Computed values

amorphous HfO2 surface bearing 6.7 OH groups per nm², reaction O-H* + HfCp(NMe2)3 → O-Hf(C5H5)(NMe2)2* + HNMe2 (HfCp(NMe2)3 = (cyclopentadienyl)tris(dimethylamido)hafnium) at a full inhibitor layer of benzenethiol (bound by PhSH + OH* → C6H5S* + H2O; 4.2 per nm²), less one molecule per cell,, 1.19 nm² cell | rev-vdW-DF2//r2SCAN+rVV10 (remark: not checked against measurements; a surface atom is drawn up, over an unknown barrier; from a constrained structure, not a true saddle; one patch of a glass that a learned potential made; the true top may be higher) | transition-state energy (relative to the separated reactants): 0.27 eV | activation barrier (from the adsorbed state): 1.04 eV | shift of the transition-state energy by the inhibitor (inhibited less uninhibited surface, each at its best site): 1.67 eV
short-circuited SrRuO3/PbTiO3/SrRuO3 (001) capacitor with a tetragonal P4mm film and RuO2-terminated electrodes, 25 cation planes thick, ending in PbO, cubic perovskite SrRuO3 strained to fit the film, abrupt single-domain model | PBEsol on r2SCAN+rVV10 geometries (remark: the same calculation in HSE06 missed its lab check; carriers spilled into the film in r2SCAN+rVV10, so barriers and fields reflect a pinned band edge, not the interface) | electron barrier (interface that the polarization points away from): 1.05 eV | electron barrier (interface that the polarization points toward): -0.15 eV | hole barrier (interface that the polarization points away from): 0.61 eV | hole barrier (interface that the polarization points toward): 1.80 eV
C54 TiSi2 (101) twin boundary with C substituting for Si, 1.24 solute atoms per nm², with a the shortest axis and c the longest | RPBE (remark: not checked against measurements) | segregation energy from the same sort of site in bulk TiSi2 (negative if bound) (most stable site): -1.51 eV
calcium-doped wurtzite ZnO (25% of cation sites), (0001) film at +1% biaxial strain, one quasi-random Zn36Ca12O48 cell | GGA-PBEsol (remark: not checked against measurements) | lattice constant a: 3.399 Å | lattice constant c: 5.161 Å
WAlB in Cmcm | PBEsol + Boltzmann transport (remark: the same calculation in r2SCAN missed its lab check) | electron mean free path at 295 K, as ρλ over the phonon-limited resistivity (along a): 11.8 nm | electron mean free path at 295 K, as ρλ over the phonon-limited resistivity (along b): 9.34 nm | electron mean free path at 295 K, as ρλ over the phonon-limited resistivity (along c): 11.5 nm | current-weighted electron mean free path at 295 K (along a): 13.6 nm | current-weighted electron mean free path at 295 K (along b): 10.4 nm | current-weighted electron mean free path at 295 K (along c): 13.4 nm
MgO, N-for-O substitution, in its lowest form at each charge | DD-r2SCAN (remark: the supercell may bias an open shell's anisotropy; not checked against measurements) | slope of the formation energy with tensile biaxial strain in the (001) plane (charge +1, Fermi level at the valence band top): -72 meV/% | slope of the formation energy with tensile strain under uniaxial stress along [110] (charge +1, Fermi level at the valence band top, minimum over orientations): -59 meV/% | slope of the formation energy with tensile strain under uniaxial stress along [110] (charge +1, Fermi level at the valence band top, maximum over orientations): -8 meV/%
gas-phase formation of a rearranged NiPr2⁺ ion via e⁻ + AlH2(NiPr2) → AlH2 + NiPr2⁺ + 2e⁻ | ωB97M-V//ωB97X-D3(BJ) (remark: not checked against measurements) | thermochemical threshold energy at 0 K: 9.14 eV
reaction Mo(CH2CHCH2)(Cp)* → Mo(CH2CHCH2)* + (Cp)* on Mo(111) | harmonic transition-state theory on r2SCAN+rVV10//rev-vdW-DF2 (remark: the same calculation in rev-vdW-DF2 missed its lab check on barriers; DFT didn't follow the whole path) | log10 of the forward rate constant in s⁻¹ (200 °C): 1.7 | log10 of the forward rate constant in s⁻¹ (300 °C): 3.6 | log10 of the forward rate constant in s⁻¹ (400 °C): 4.9 | log10 of the backward rate constant in s⁻¹ (300 °C, per site at unit coverages): 0.7
InGaZnO4 (amorphous), Zn atom (bonded to 4 O; 2.55 Å from the defect) at an O vacancy (charge +2; the missing O was bonded to 2 In and 2 Zn; nearest metals Zn at 2.2 Å, In at 2.3 Å, In at 2.4 Å, Zn at 2.5 Å and Zn at 3.4 Å) | r2SCAN meta-GGA (remark: not checked against measurements; a learned potential made the glass; without the cell's charged background, about 0.2 eV higher per unit of positive charge; with the core hole its sign may differ) | initial-state Zn 1s binding-energy shift (relative to its element's mean in the defect-free film): 0.29 eV | initial-state Zn 1s binding-energy shift (relative to the same atom without the defect): 0.29 eV
Mo in the Σ = 5 (310) symmetric tilt boundary of fcc Cu, tilt axis [001], substituting for Cu, 4.95 solute atoms per nm² | r2SCAN + Landauer transport (remark: this method missed its lab check on pure metals' clean boundaries; what a magnetic solute adds depends strongly on the functional; the functionals differ on the solute's moment; may not be converged) | specific resistance of one spin channel alone (spin up): 1.55 fΩ m² | specific resistance of one spin channel alone (spin down): 1.36 fΩ m²
amorphous Si3N4 with 4.3×10¹⁴ cm⁻² NH2 and 4.3×10¹⁴ cm⁻² NH, reaction [C5H7O2]* + WCl5 → Cl* + [C5H7O2]WCl4 at a full inhibitor layer of acetylacetone (enol) (bound by Hacac + NH2* → C5H7O2* + NH3; 3.4 per nm²), less one molecule per cell,, 1.16 nm² cell, gas at 10 Pa | transition-state theory on HSE06-D3(BJ)//r2SCAN+rVV10 (remark: not checked against measurements; its edge-sharing tetrahedra may be unusually reactive; one patch of a glass that a learned potential made; the slab has a lower form; with estimated vibrations) | log10 of the rate constant of the reaction from the adsorbed state in s⁻¹ (400 °C): -14.5
Mo_i in amorphous In2O3, charge 0, mean over cells' lowest sites | r2SCAN meta-GGA (remark: a learned potential made the glass; charge or spin leaves the guest in some cells) | Bader charge of Mo: 1.83 e | net spin moment: 2 μB